A neutral Mg interstitial in SrMg6Zn4 in P-6m2 (33-atom cell) was studied in HISS, where its density of states within about 0.4 eV of the Fermi level equals 0.304 states/eV per atom.
Within DFT (PBEsol), MnFe₂Co₈Ni in Cmm2 (remark: doubtful) is found to have a density of states within about 0.4 eV of the Fermi level of 1.239 states/eV per atom, a spin polarisation near the Fermi level of -36.07 % and a largest spin moment on one atom of 2.455 μB.